Computed values

Formula, Space group, System, Functional, Remark, Result
amorphous In-Zn mixed oxide with a molar In-to-Zn ratio of 5:1, -, "O atom (bonded to 4 In; 2.47 Å from the defect) at interstitial H (charge -1; as H on metal; nearest metals In at 1.8 Å, In at 1.9 Å, In at 2.1 Å, Zn at 3.1 Å and In at 3.4 Å)", r2SCAN, such values missed their lab check; a learned potential made the glass; the structure isn't a minimum in HSE06; usually not the lowest form at this charge, quadrupole coupling C_Q of ¹⁷O -2.23 MHz; field-gradient asymmetry η 0.45
monoclinic ZrO2, -, "La–C complex (La_Zr–C_O), charge 0, spin 1/2, on the O site with 4 Zr at a mean 2.21 Å, about C1 symmetry, nucleus: C with 1 O at 1.39 Å, 3 Zr at 2.15 to 2.54 Å and 1 La at 2.57 Å, part of the defect and with the most spin", r2SCAN on HSE06 geometries, in a test radical the isotropic part was over 25% off the all-electron value, isotropic ¹³C hyperfine coupling a 84.5 MHz; axial ¹³C hyperfine coupling b (A∥ = a + 2b) 55.8 MHz
free-standing 6-cation-layer (0001) slab of hexagonal P-3m1 La2O3, -, "indexed on a 3.9 × 3.9 × 6.1 Å cell, 2×2 cell, bare, doped with 1 Al for La per 53 Å² cell, dopants in the outermost cation layer", r2SCAN+rVV10, this method missed its lab check; includes a lasting rearrangement of the host, segregation energy from the film's middle (negative if favorable) -0.229 eV per Al
"Ta(NMe2)5 adsorbed on chlorinated monoclinic HfO2(-111), with 2.3 terminal Cl and 6.9 bridging Cl per nm²", -, "coverage 0.76 per nm², intact", rev-vdW-DF2//r2SCAN+rVV10, not checked against measurements, adsorption energy (negative if bound) -0.65 eV
amorphous In-Zn mixed oxide with a molar In-to-Zn ratio of 1:5, -, "Zn atom (bonded to 4 O; 3.19 Å from the defect) at two interstitial H from a split H2 (charge 0; as one H on metal and a hydroxyl; the metals nearest to either H are Zn at 1.6 Å, Zn at 2.4 Å, Zn at 2.5 Å, In at 2.6 Å and In at 2.7 Å)", r2SCAN, such values missed their lab check; a learned potential made the glass; includes a lasting rearrangement of the glass, quadrupole coupling C_Q of ⁶⁷Zn -26.9 MHz; field-gradient asymmetry η 0.44
bare beta-Ga2O3 (010), -, "band of the skeletal bend at N bonded to two C and two Ga (mixed with the Ga-N stretch of N bonded to two C and two Ga; skeletal bend at Ga bonded to N and three O; one mode per cell) at the reacting site after the step SiMe3(NMe2) → SiMe3* + NMe2*, 1.4 nm² cell", PBEsol, such values missed their lab check in r2SCAN+rVV10; the product may have lower forms, harmonic wavenumber 503 cm-1
rhombohedral Bi2Te3, -, "interstitial P (P_i), in the growth that favours it most, with chemical potentials relative to the elements of 0 eV for P", r2SCAN+rVV10 with HSE06 band edges, a lower state may be missing; the defect may not keep this charge in a larger cell; not checked against measurements, formation energy with Fermi level at valence band top (charge -3) 5.13 eV
hexagonal La2O3, "P-3m1, #164", "Si–Al complex (Si_La–Al_La), charge -1, atom: Al with 4 O at 1.76 to 1.81 Å, part of the defect", PBEsol ΔSCF on r2SCAN geometries, "such values missed their lab check, which had only other elements", core-level Al 2p binding-energy shift (relative to Al on La's site at charge 0) -0.28 eV
substitutional beryllium on an molybdenum site in a-Mo2C, -, mean over sites, r2SCAN, a learned potential made the glass, magnetic moment of Be 0 μB; distance from Be to its nearest atom 1.93 Å
wurtzite AlN, P63mc, "B on Al's site next to interstitial N, charge +1, spin 1, about Cs symmetry, nucleus: Al with 4 N at 1.84 to 2.02 Å, 2.02 Å from the atom with the most spin", r2SCAN on HSE06 geometries, the ground state is unsure, quadrupole coupling eQVzz/h of ²⁷Al 18.3 MHz; net spin on the atom (in its Voronoi cell) 0.020 electrons
amorphous In-Zn oxide (In:Zn = 1:2), -, "O atom (of a hydroxyl; neighbours Zn at 1.93 Å (which has 4 O), Zn at 2.00 Å (5 O); H at 0.962 Å; 0.96 Å from the defect) at interstitial H (charge -1; as a hydroxyl; nearest metals Zn at 2.4 Å, Zn at 2.5 Å, In at 2.9 Å, Zn at 3.0 Å and In at 3.1 Å)", r2SCAN, "not checked against measurements; a learned potential made the glass; it may ionize in a larger cell; metals trap two of the electrons, and in HSE06 such forms are almost never as stable as charge +1; includes a lasting rearrangement of the glass; without the cell's charged background, about 0.2 eV higher per unit of positive charge; with the core hole its sign may differ", initial-state O 1s binding-energy shift (relative to its element's mean in the defect-free film) 0.44 eV; initial-state O 1s binding-energy shift (relative to the same atom without the defect) 0.57 eV
amorphous In-Ga-Zn oxide (In:Ga:Zn = 10:1:1), -, "In atom (bonded to 6 O at 2.16 to 2.28 Å), defect-free, quenched sample 7", LAK on r2SCAN geometries, "such values missed their lab check, which had only other elements; a learned potential made the glass", quadrupole coupling C_Q of ¹¹⁵In -130 MHz
amorphous In-Ga-Zn oxide (In:Ga:Zn = 2:1:3), -, "O atom (bonded to 4 Zn; 3.55 Å from the defect) at an O vacancy (charge 0; the missing O was bonded to 3 In and 1 Zn; nearest metals In at 2.2 Å, In at 2.3 Å, Zn at 2.4 Å, Zn at 3.2 Å and Zn at 3.2 Å)", r2SCAN, not checked against measurements; a learned potential made the glass; it may ionize in a larger cell; includes a lasting rearrangement of the glass; with the core hole its sign may differ, initial-state O 1s binding-energy shift (relative to its element's mean in the defect-free film) 0.05 eV; initial-state O 1s binding-energy shift (relative to the same atom without the defect) 0.10 eV
P, Cmce, "black-phosphorus-type structure, axes a < c < b, in tension along [100], other stresses relaxed", optB88-vdW, -, true tensile stress (at 1% tensile strain) 1.41 GPa; true tensile stress (at 2.5% tensile strain) 3.28 GPa; true tensile stress (at 5% tensile strain) 5.72 GPa; true tensile stress (at 7.5% tensile strain) 7.51 GPa; true tensile stress (at 10% tensile strain) 9.17 GPa; true tensile stress (at 12.5% tensile strain) 10.8 GPa
"GaN(10-10), with one OH on each top Ga and one H on each top N, after adsorbing 6.1 HCl per nm²", -, "removal of one surface atom as GaCl3(g), 0.99 nm² cell", rev-vdW-DF2//r2SCAN+rVV10, "not checked against measurements; a rebuilt layer, which a real surface needn't reach; an upper bound", "removal energy (at the easiest site found, with any ligands taken from the surface) 1.59 eV"
MoSi2, "I4/mmm, #139", "interstitial S (S_i), most stable site, S next to 3 Si and 3 Mo, host Si displaced off the lattice sites, S taken from H2S with release of H2", r2SCAN+rVV10 on rescaled r2SCAN geometries, not checked against measurements, solution energy (without zero-point energy) 6.55 eV; solution energy (with zero-point energy from r2SCAN) 6.49 eV